Computed values

formula, case, theory, remark, adsorption energy before reaction (negative if bound) [eV], reaction energy (from the separated reactants to the product) [eV]
4H-SiC(000-1) that is otherwise covered with H, "reaction SiH4(g) → SiH3* + H* (dissociative adsorption) at two neighbouring top atoms (bare C and bare C), 0.98 nm² simulation cell", rev-vdW-DF2//r2SCAN+rVV10, not checked against measurements, -0.26, -4.37